Simulation summary

We ran PBEsol on cubic Ni2MnSb [Pm-3m] (-2.4% equibiaxial strain in (001)) and found that its ρ is 8.940 g cm⁻³, its average nearest-neighbour interatomic distance is 2.518 Å, its minimum first-shell distance around Ni is 2.421 Å, its longest Ni–neighbour distance in the first coordination sphere is 2.887 Å and its (001) out-of-plane strain is 3.787 %. When rhombohedral Sr4RhAg3 [R-3m] is calculated with WC, the density of states within about 0.2 eV of the Fermi energy is 0.536 states/eV per atom.